First-principles data

TaTi2SiC4 [P3m1], -1.5% biaxial strain in the (10-10) plane | r2SCAN meta-GGA | density of states within about 0.2 eV of the Fermi level: 0.259 states/eV per atom | energy relative to the unstrained cell: 5.899 meV/atom | mean in-plane stress, positive in tension: -5.045 GPa
Nb₂In [I4/mmm] | HISS (remark: without LO-TO splitting) | highest zone-center phonon: 228 cm-1
FePd₆Au [P4/mmm] | DFT (PBEsol) | density: 12.69 g/cm³ | mean distance to the nearest neighbour: 2.696 Å | lattice constant a: 3.880 Å | lattice constant c: 7.748 Å | mean distance from the Au site to its 12 nearest neighbours: 2.784 Å
Fe2Ni5Zn [I4/mmm] | PBEsol+DMFT | largest lasting moment of a d shell in the paramagnet: 2.069 μB | largest instantaneous moment of a d shell: 2.491 μB